DFT results

Cu2InGaS4 (I-4), neutral In_Cu center (site 2 of 2), 32-site supercell
functional: DFT (PBE)
average outward movement of the atoms coordinating the defect site: 0.262 Å
largest displacement magnitude among host-lattice atoms: 0.265 Å

Pb2ZrTiO6 (P4mm), P_O center (next to 1 Zr), 8.33% P doping
functional: hybrid DFT (HSE06)
theoretical energy of the lowest unoccupied state relative to the highest occupied state: 0.000 eV